tetragonal Ag₂BrCl₃Cs₃I in I4̄m2, tetragonal; HSE (remark: doubtful: the cell and its end members may not have kept one structure); energy of mixing from Cs3Ag2Cl3Br2 and Cs3Ag2Cl3I2 in the I4/mmm structure -1.370 meV/atom